Calculated properties

1. hexagonal lanthanum sesquioxide, Ge–H defect pair (Ge_{La}–H_{i}), charge +1, spin 1/2, about Cs symmetry, nucleus: La with 7 O at 2.34 to 2.68 Å, 3.46 Å from the atom with the most spin, mean of 2 alike: DD-PBE0 on HSE06 geometries (remark: this charge is never the stable one; the isotropic part lacks core polarization) isotropic hyperfine constant a_iso of ¹³⁹La 17.1 MHz, lanthanum-139 axial hyperfine parameter b (with A∥ = a + 2b) 0.87 MHz